{"compound": "gas-phase oxidative addition Ru(tmm)(CO)2 + Cl2 → Ru(tmm)Cl2(CO)2", "system": "tmm: trimethylenemethane", "method": "PBE0-D3(BJ) on a saddle from the learned potential OrbMol-v2", "remark": "not checked against measurements; DFT didn't confirm this saddle", "electronic energy of the singlet transition state relative to the separated reactants [kJ mol⁻¹]": 4.0}
{"compound": "wurtzite AlN", "space_group": "P63mc", "system": "Ag on Al's site, charge +1, 3 unpaired electrons, no free-carrier scattering, 1e20 defects/cm³", "method": "r2SCAN + T-matrix and Boltzmann transport", "remark": "this method missed its lab check on dopants that give free carriers; the defect's scattering is probably a little low; leaves out scattering by the defect's spin or reorientation", "mean phonon-defect scattering rate τ⁻¹ at 2 THz from the force-constant perturbation VK alone [ns⁻¹]": 0.58, "mean phonon-defect scattering rate τ⁻¹ at 3 THz from the force-constant perturbation VK alone [ns⁻¹]": 3.5, "mean phonon-defect scattering rate τ⁻¹ at 4 THz from the force-constant perturbation VK alone [ns⁻¹]": 16, "mean phonon-defect scattering rate τ⁻¹ at 6 THz from the force-constant perturbation VK alone [ns⁻¹]": 200, "mean phonon-defect scattering rate τ⁻¹ at 8 THz from the force-constant perturbation VK alone [ns⁻¹]": 110, "mean phonon-defect scattering rate τ⁻¹ at 12 THz from the force-constant perturbation VK alone [ns⁻¹]": 110}
{"compound": "SiO₂ layer on the (1-100) surface of GaN", "system": "Ga atom (bonded to 3 N at 2.00 to 2.01 Å; 0.0 Å from the defect's centre; 0.7 Å into the GaN from the interface) at a Ga dangling bond (backed by three N) (charge 0; spin moment 1 μB; 0.7 Å into the GaN from the interface) in a stack", "method": "HSE06 ΔSCF", "remark": "atoms' shifts narrowly missed their lab check; one small model of the interface; the mean of any spin-split line", "Ga 2p CLS vs. the mean BE in the defect-free GaN interior [eV]": -0.20}
{"compound": "Al₃Ni₂", "space_group": "P-3m1", "system": "Rh diffusion via vacancies, on Ni's site, paired with a vacancy of Ni", "method": "optB86b-vdW on r2SCAN geometries", "remark": "not checked against measurements; activation energies built on it missed their lab check", "barrier to migration parallel to the (001) plane [eV]": 2.60, "upper bound on the migration barrier for three-dimensional diffusion [eV]": 2.65, "highest transition-state energy among the impurity hops, referenced to the ground-state impurity–vacancy complex [eV]": 2.65}
{"compound": "amorphous multicomponent oxide with In, Ga and Zn cations in a mole ratio of 3:1:1", "system": "In atom (bonded to 5 O; 3.57 Å from the defect) at an O vacancy holding two H (charge 0; as two H on metals; the missing O was bonded to 1 In and 2 Ga; nearest metals Ga at 2.0 Å, Ga at 2.2 Å, In at 2.7 Å, In at 3.4 Å and In at 3.6 Å)", "method": "HSE06 on r2SCAN geometries", "remark": "such values missed their lab check, which had only other elements; a learned potential made the glass", "indium-115 quadrupolar coupling C_Q [MHz]": 93}
{"compound": "(111) surface of aluminum, initially bare, with 7.3 fluorine atoms added per square nanometer", "system": "recoil ejection of AlF from the surface, kick along the outward normal to the group AlF as a whole, which has 3 Al-F bonds to the surface and whose Al lies 1.58 Å below the highest atom, 0.83 nm² cell at 0 K, one trajectory after a recoil of 9.413 eV", "method": "r2SCAN molecular dynamics", "AlF displacement along the outward normal at t = 8.52 fs [Å]": 0.52, "AlF displacement along the outward normal at t = 19.58 fs [Å]": 1.06, "AlF displacement along the outward normal at t = 32.18 fs [Å]": 1.51, "AlF displacement along the outward normal at t = 53.89 fs [Å]": 2.03, "AlF displacement along the outward normal at t = 78.13 fs [Å]": 2.55, "AlF displacement along the outward normal at t = 104.22 fs [Å]": 3.04}
{"compound": "amorphous In-Ga-Zn oxide (In:Ga:Zn = 2:3:1)", "system": "In atom (bonded to 6 O at 2.08 to 2.35 Å), defect-free, quenched sample 3", "method": "LAK on r2SCAN geometries", "remark": "such values missed their lab check, which had only other elements; a learned potential made the glass", "indium-115 quadrupolar coupling C_Q [MHz]": 194}
{"compound": "loss of one H atom from adsorbed HCOOH to the Ru(0001) surface, leaving HCOO* and H*, at a fluorine precoverage of 11.8 atoms per nm²", "system": "1.02 nm² cell", "method": "harmonic transition-state theory on optB88-vdW//rev-vdW-DF2", "remark": "the same calculation in rev-vdW-DF2 missed its lab check on clean surfaces' barriers", "log10(kf/s⁻¹) at 200 °C": -5.3, "log10(kf/s⁻¹) at 300 °C": -2.2, "log10(kf/s⁻¹) at 400 °C": 0.0, "base-10 logarithm of the per-site reverse rate constant in s⁻¹ at 300 °C and unit coverages": 7.5, "log10 of the reactive uptake coefficient at 300 °C, excluding site blocking by the layer": -7.5}
{"compound": "one O₂ molecule on free-standing graphene containing a divacancy with 4 N atoms substituted at its rim", "system": "in its physisorption well", "method": "RPBE-D3(0) on r2SCAN+rVV10 geometries", "remark": "the molecule can also react with the sheet", "total spin magnetic moment [μB]": 2}
{"compound": "bare tetragonal SrTiO3(001), SrO-ended", "system": "recoil ejection of Sr from the surface, kick along the outward normal to the Sr atom, which has 8 Sr-O bonds to the surface and lies 0.19 Å below the highest atom, 1.21 nm² cell at 0 K", "method": "PBEsol on r2SCAN geometries", "remark": "not checked against measurements", "unrelaxed removal energy of neutral Sr (all atoms fixed) [eV]": 10.41}
{"compound": "gaseous InMe(SiMe3)", "system": "name: methyl(trimethylsilyl)indium", "method": "G0W0@ωB97X-D3(BJ)//ωB97X-D3(BJ)", "remark": "not checked against measurements", "binding energy of the occupied level numbered 7 from the HOMO, degenerate sets counted once [eV]": 13.5, "binding energy of the occupied level numbered 8 from the HOMO, degenerate sets counted once [eV]": 13.8, "binding energy of the occupied level numbered 9 from the HOMO, degenerate sets counted once [eV]": 14.3, "binding energy of the occupied level numbered 10 from the HOMO, degenerate sets counted once [eV]": 14.6, "binding energy of the occupied level numbered 11 from the HOMO, degenerate sets counted once [eV]": 15.5, "binding energy of the occupied level numbered 12 from the HOMO, degenerate sets counted once [eV]": 21.2}
{"compound": "amorphous SiO₂ slab bearing 1.4 free OH groups per square nanometer", "system": "one impact of a neutral 50 eV Ar atom, incident at 75° from the normal, on a line that passes 1.09 Å from O 0.7 Å below the top and 0.87 Å from Si 1.7 Å below the top, slab at 0 K, depths below the host's highest atom, negative above it", "method": "r2SCAN molecular dynamics", "remark": "the total energy wasn't well conserved; one trajectory, not a mean; a learned potential made the glass", "potential energy change at 25.9 fs [eV]": -0.01, "potential energy change at 30.1 fs [eV]": 0.06, "potential energy change at 55.2 fs [eV]": -0.03, "potential energy change at 80.3 fs [eV]": -0.06, "potential energy change at 102.3 fs [eV]": 18.95, "potential energy change at 139 fs [eV]": 14.82}
{"compound": "amorphous InGaZnO4 of low density (4.75 g/cm³)", "system": "In atom (bonded to 5 O; 3.65 Å from the defect) at an O vacancy with one H 3.0 Å away (charge -1; as H on metal; the missing O was bonded to 2 In and 1 Zn; the metals nearest to the vacant site are In at 1.4 Å, In at 2.4 Å, Zn at 2.6 Å, Ga at 3.1 Å and In at 3.7 Å)", "method": "LAK on r2SCAN geometries", "remark": "such values missed their lab check, which had only other elements; a learned potential made the glass; metals trap two of the electrons, and in HSE06 such forms are almost never as stable as charge +1", "indium-115 quadrupolar coupling C_Q [MHz]": 333}
{"compound": "vitreous CaMgSi₂O₆", "system": "reaction Ca-O + HF → Ca-F + H-O of one molecule with one Ca-O bond, mean over 2 typical bonds", "method": "PBE0-D3(BJ) on r2SCAN+rVV10 geometries", "remark": "barely checked against measurements; a learned potential made the glass; probably about 0.2 eV too low, to judge by coupled cluster on molecules; the search is unsure in glasses with a metal; many such bonds gave no path; the molecule may have easier ways to react; at some sites the attacked bond doesn't fully break", "E(TS) − E(free molecule) − E(empty glass) [eV]": 0.28}
{"compound": "baddeleyite (ZrO₂)", "system": "Ca replacing Zr adjacent to Ta replacing Zr, charge -2, spin 1/2, about C1 symmetry, nucleus: Zr with 7 O at 1.98 to 2.34 Å, 3.9 Å from the atom with the most spin", "method": "HSE06", "∫(ρ↑ − ρ↓) dV over the atom's Voronoi cell [electrons]": 0.033, "s-projected spin magnetization within the atom's PAW sphere [electrons]": 0.002, "d-projected spin magnetization within the atom's PAW sphere [electrons]": 0.026}
{"compound": "TaN(111)/Cu(111) contact (N-terminated rock-salt TaN, fcc Cu)", "system": "listed from the bottom up, matched at 9:13 surface cells, strained by up to 1.2%, each crystal's close-packed rows turned from the last one's by 14°", "method": "r2SCAN", "remark": "this method missed its lab check; an idealized interface; a layer is distorted or partly rebuilt; counted to the lower form of the bare face", "Wad (Cu on TaN) [J m-2]": 1.37}